First-principles data

Ir2PtCuAl2 [C2] / PET-OMat-S (machine-learned potential) / K_0 206 GPa
CoNiZn2 [P4/mmm] / GGA-PBEsol / K_0 181 GPa
Ir1 Mo1 Nb1 Ru1 [Pmmm] / HSE06 / K_0 300 GPa
Cl1 I5 In1 Na3 [P1] / GGA-PBEsol / K_0 16 GPa
Cu1 Rh2 Ta1 [Pmmm] / HSE06 / K_0 228 GPa
Cd1 Pb4 S3 Se2 [R3m] / MACE-MPA-0 (machine-learned potential) / K_0 48 GPa
Al5 As4 Sb1 [I-4m2] / GGA-PBEsol / K_0 68 GPa
B2 Ge1 Mg1 N4 [I-42m] / GGA-PBEsol / K_0 245 GPa